Within EAM (force field), Ni4 Ti3 [I4/mmm] (remark: doubtful: it relaxed to a cell whose proportions differ from the given one's by over 8%) is found to have an incompressibility of 122 GPa.
Within MACE-MPA-0 (machine-learned potential), Au1 Ir3 [I4/mmm] is found to have a minimum optical phonon frequency ω_min at the Γ point (imaginary modes negative) of 95.15 cm^-1.